MgSnO2 in P4/nmm, #129
functional: r²SCAN+D3(BJ)-ATM
cell volume per atom: 14.5 Å3/atom

A15 trichromium silicide, -2.4% biaxial strain in the (111) plane
functional: PET-OMAD-S (machine-learned potential)
E_strained − E_unstrained: 20.44 meV/atom
mean in-plane stress σ_∥ (positive = tensile): -12.90 GPa

CaPd2As2 in I4/mmm, #139, +2% biaxial strain in the (001) plane
functional: PBEsol
remark: without LO-TO splitting
highest optical phonon frequency at Γ: 239 cm-1

NbRu3O8 in Cmmm, #65
functional: PBE
cell volume per atom: 11.0 Å3/atom

MgSiAs2 in Pna21
functional: PET-OMat-S (machine-learned potential)
incompressibility: 57 GPa

Cu2InAlO4 in P2/m, #10
functional: PBEsol
computed VBM–CBM gap: 0.88 eV

Al6PAs5 in P3m1
functional: PBEsol
ε_s: 11.4

CaCd2As2 in P-3m1, +3% biaxial strain in the (0001) plane, other dimensions held
functional: WC
E_strained − E_unstrained: 18.79 meV/atom
mean in-plane stress σ_∥ (positive = tensile): 3.880 GPa